With one-shot HSE06 on r²SCAN+rVV10 orbitals and geometries, we obtain for a slab model of the orthorhombic Pca21 HfO2 (001) surface (free-standing, 6 cation layers) ([001] polar axis, F⁻ ions added on the positive face and oxygen replaced with fluorine on the negative, 2 per face per 26 Å², face polarity from the unrelaxed cut) (remark: not checked against measurements; the film left that phase as it relaxed, and what it became depends on the search; rough, as the bare film leaves this phase) an energy change from the bare film (per pair of charges put on the faces, taking up HF and giving off H2O, negative if favorable) of -2.682 eV.

Calculations on a slab model of the orthorhombic Pca21 ZrO2 (011) surface (free-standing, 12 cation layers) (polar c axis, OH⁻ groups added to the positive face and H⁺ ions to the negative face, 1 of each per 38 Å² surface cell) with r²SCAN+rVV10 (remark: not checked against measurements; rough, as the bare film leaves this phase) yield an energy change from the bare film (per pair of charges put on the faces, taking up H2O, negative if favorable) of -1.524 eV.

Calculations on a slab model of the tetragonal Hf0.5Zr0.5O2 (112) surface (P42/nmc, free-standing, 8 cation layers) (3.6 x 3.6 x 5.2 Å reference cell for hkl, interleaved Hf and Zr planes, top and bottom surfaces each with 4 H2O adsorbed per 37 Å² cell) with r²SCAN on r²SCAN+rVV10 geometries (remark: the same calculation in r2SCAN+rVV10 missed its lab check; it may have no barrier to the lower form; rough, as the bare film leaves this phase; only metastable) yield an energy change from the bare film (per H2O taken up, negative if favorable) of -1.228 eV.